Task: estimate the PBEsol result for rhombohedral Mg$_2$HgZn$_2$S$_5$ in R3m.
Answer: hole mass (harmonic mean over directions) 0.473 m_e, shear modulus (Hill average) 20.93 GPa, Young's modulus (Hill average) 56.67 GPa, elastic constant C11 93.44 GPa and elastic constant C12 51.01 GPa

Task: estimate the r2SCAN-L result for P2Se3 in P-3m1 (remark: doubtful: the gap is so narrow that the bands may be inverted).
Answer: hole mass (harmonic mean over directions) 0.355 m_e

Task: estimate the PBEsol result for monoclinic Cd$_4$SeS$_2$Te in Cm (remark: doubtful: the gap is so narrow that the bands may be inverted).
Answer: hole mass (harmonic mean over directions) 0.153 m_e

Task: estimate the r2SCAN result for triclinic Al$_2$Te$_2$S in P1 (remark: doubtful).
Answer: hole mass (harmonic mean over directions) 0.792 m_e

Task: estimate the r2SCAN+rVV10 result for monoclinic CaPb$_2$Br$_2$Cl$_4$ in Cm (remark: doubtful).
Answer: hole mass (harmonic mean over directions) 1.650 m_e

Task: estimate the r2SCAN+SOC result for trigonal Be$_4$Zn$_2$S$_3$Se$_3$ in P3m1.
Answer: hole mass (harmonic mean over directions) 0.477 m_e

Q: What does LDA give for Mg2ZrGeN4 in Pmn21 (remark: doubtful)?
A: The hole mass (harmonic mean over directions) is 2.706 m_e.

Q: What does mBEEF give for trigonal In$_2$Al$_4$P$_3$As$_3$ in P3m1?
A: The hole mass (harmonic mean over directions) is 0.341 m_e.

Q: What does LDA+SOC give for orthorhombic Al$_3$P$_2$As in C222?
A: The hole mass (harmonic mean over directions) is 0.297 m_e.

Task: estimate the PBEsol result for hexagonal CaZnOTe in P6$_3$mc.
Answer: hole mass (harmonic mean over directions) 0.297 m_e, shear modulus (Hill average) 26.79 GPa, Young's modulus (Hill average) 69.14 GPa, elastic constant C11 107.7 GPa and elastic constant C12 47.20 GPa

Task: estimate the r2SCAN result for orthorhombic CdAlInO$_4$ in Imma (remark: doubtful).
Answer: hole mass (harmonic mean over directions) 1.442 m_e

Q: What does r2SCAN+rVV10 give for triclinic Ge$_4$S$_5$O$_3$ in P1 (remark: doubtful)?
A: The hole mass (harmonic mean over directions) is 1.952 m_e.